Calculated properties

compound & space group & system & method & peak thermoelectric power factor per relaxation time at 300 K [×10¹⁰ W/(m K² s)] & peak thermoelectric power factor per relaxation time at 600 K [×10¹⁰ W/(m K² s)] & peak thermoelectric power factor per relaxation time at 900 K [×10¹⁰ W/(m K² s)] \\
\hline
wurtzite MgSe & P63mc & electrons & r2SCAN + spin-orbit coupling & 1.9 & 5.3 & 9.4 \\